Simulation summary

| Formula | Space group | Case | Functional | Remark | Mean electron mass [m_e] |
|---|---|---|---|---|---|
| MgAl2O4 | R3m, rhombohedral | -1% biaxial strain in the (0001) plane | GGA-PBE | - | 0.37 |
| CaMg2Bi2 | P-3m1, trigonal | -0.5% biaxial strain in the (0001) plane | GGA-PBE | - | 0.05 |
| ScIn2GaO6 | P-6m2, hexagonal | - | GGA-PBE | - | 0.23 |
| HfGe2Si3N8 | C2 | -1% biaxial strain in the (001) plane | rSCAN | - | 0.46 |
| LaLuY2O6 | Pm, monoclinic | -3% uniaxial strain along [010] | WC | - | 0.92 |
| Y3Sc3InN7 | R3m, rhombohedral | - | GGA-PBEsol | doubtful: the gap is so narrow that the bands may be inverted | 0.31 |
| PbZnSeTe | P3m1 | - | GGA-PBEsol | - | 0.35 |
| ordered Mg0.5Zn0.5Se | P6_3mc, hexagonal | - | DFT-LDA | - | 0.13 |